Computed values

| Crystal | Space group | System | Functional | Remark | Result |
|---|---|---|---|---|---|
| intermetallic Rh3Ni | I4/mmm, No. 139 | neutral missing Ni atom, periodic cell with 32 atoms | DFT (PBEsol) | - | average DOS within approximately ±0.4 eV of the Fermi level 1.468 states/eV per atom; spin polarisation near the Fermi level -4.00 %; total spin moment per cell 4.723 Bohr magnetons; largest local spin magnetic moment μ_spin 0.600 Bohr magnetons |
| TiSi3TaC5 | P3m1, No. 156 | Mo on the Ta site, 1 out of 4 | hybrid DFT (HSE06) | - | average DOS within approximately ±0.4 eV of the Fermi level 0.135 states/eV per atom |
| intermetallic CaAuZn3 | C2/c, No. 15 | - | DFT (PBEsol) | - | average DOS within approximately ±0.4 eV of the Fermi level 0.433 states/eV per atom |
| intermetallic TaNbMnRu3 | I4/mmm, No. 139 | - | MS-PBEl | - | average DOS within approximately ±0.4 eV of the Fermi level 0.562 states/eV per atom; spin polarisation near the Fermi level 10.58 %; largest local spin magnetic moment μ_spin 3.842 Bohr magnetons |
| intermetallic Ti5RhPd4 | P4/mmm, No. 123 | - | DFT (r2SCAN) | - | average DOS within approximately ±0.4 eV of the Fermi level 1.143 states/eV per atom |
| intermetallic Ta2PtAl3 | R-3m, No. 166 | neutral Pt-on-Ta antisite, periodic cell with 24 atoms | hybrid DFT (HSE06) | - | average DOS within approximately ±0.4 eV of the Fermi level 0.321 states/eV per atom |
| intermetallic LaAgZn2 | Fm-3m, No. 225 | - | DFT (PBEsol) | - | average DOS within approximately ±0.4 eV of the Fermi level 0.446 states/eV per atom |
| intermetallic IrPd3 | I4/mmm, No. 139 | neutral Pd-on-Ir antisite, periodic cell with 32 atoms | HISS | - | average DOS within approximately ±0.4 eV of the Fermi level 0.737 states/eV per atom |
| Sr2PdAuZn2 | Pmc21 | - | SOGGA | - | average DOS within approximately ±0.4 eV of the Fermi level 0.503 states/eV per atom; E_mix (ref. SrPdZn and SrAuZn, both Pnma) 1.901 meV atom⁻¹ |
| strontium iridium silicide SrIrSi | P4/nmm, No. 129 | neutral Si-on-Ir antisite, periodic cell with 24 atoms | DFT (PBEsol) | - | average DOS within approximately ±0.4 eV of the Fermi level 0.514 states/eV per atom |
| intermetallic BaMg4In8 | C2/m, No. 12 | neutral interstitial Mg, periodic cell with 26 atoms | hybrid DFT (HSE06) | doubtful | average DOS within approximately ±0.4 eV of the Fermi level 0.338 states/eV per atom |
| Ti4GaC2S | P-6m2, No. 187 | Hg on the Ga site, 1 out of 4 | DFT (r2SCAN) | - | average DOS within approximately ±0.4 eV of the Fermi level 0.351 states/eV per atom |
| intermetallic Fe4CoNi7 | P-1, No. 2 | neutral Fe-on-Ni antisite (site 4 of 4), periodic cell with 24 atoms | DFT (r2SCAN) | - | average DOS within approximately ±0.4 eV of the Fermi level 0.719 states/eV per atom; spin polarisation near the Fermi level -62.37 %; total spin moment per cell 38.91 Bohr magnetons; largest local spin magnetic moment μ_spin 3.050 Bohr magnetons |
| intermetallic Sr4Pd5Zn3 | P-6m2, No. 187 | - | optB88-vdW | - | average DOS within approximately ±0.4 eV of the Fermi level 0.376 states/eV per atom |
| D024 TiPt3 | - | Re on the Pt site (site 1 of 2), 1 out of 24 | DFT (PBEsol) | doubtful: the average over energy may be far from the value at the Fermi level itself, and can even change the other way | average DOS within approximately ±0.4 eV of the Fermi level 0.511 states/eV per atom |
| HfNb7C6Si2 | P3m1, No. 156 | P on the C site (site 2 of 6), 16.7% P substitution | DFT (r2SCAN) | - | average DOS within approximately ±0.4 eV of the Fermi level 0.402 states/eV per atom |